DFT results

[AM05] wurtzite AlSb (P63mc): energy relative to the zinc blende structure = 7.43 meV/atom
[GFN1-xTB (tight binding)] ordered Si0.5Ge0.5 (P-3m1): energy relative to the zinc blende structure = -4.77 meV/atom
[PET-OMAD-S (machine-learned potential)] hexagonal ZnSe: energy relative to the zinc blende structure = 3.28 meV/atom
[RPA@r2SCAN] wurtzite BAs (P63mc): energy relative to the zinc blende structure = 11.92 meV/atom
[hybrid DFT (HSE06)] NaCl-type GaP (remark: doubtful: it includes the strain energy of another functional's geometry): energy relative to the zinc blende structure = 520.8 meV/atom
[DFT (r2SCAN)] wurtzite BeO: energy relative to the zinc blende structure = -7.32 meV/atom
[SevenNet-0 (machine-learned potential)] MgTe (Fm-3m): energy relative to the zinc blende structure = 76.39 meV/atom
[PET-OMAD-S (machine-learned potential)] B1 ZnO: energy relative to the zinc blende structure = 105.7 meV/atom